Calculated properties

crystal  symmetry  system  experimental value  method  result
RuNi4Al5  P4/mmm  -  -  WC  D(E) averaged from about 0.2 eV below to about 0.2 eV above E_F 0.459 states/eV per atom
TiPtGa  P6₃/mmc, No. 194  -  -  BEEF-vdW  D(E) averaged from about 0.2 eV below to about 0.2 eV above E_F 0.650 states/eV per atom
SrAgO₂  P4/mmm, No. 123  [001] axis strained uniaxially by -0.8%  -  HISS  D(E) averaged from about 0.2 eV below to about 0.2 eV above E_F 0.123 states/eV per atom; strain energy per atom 0.461 meV/atom; applied uniaxial stress (σ > 0 for tension) -1.193 GPa
CuAl2-type FeGe₂  -  -  ordered moment = 1 μB (for Fe, 4.2 K, approximate)  r2SCAN  D(E) averaged from about 0.2 eV below to about 0.2 eV above E_F 0.392 states/eV per atom; spin polarisation in the vicinity of the Fermi level -9.73 %; maximum site-projected spin moment 2.009 μB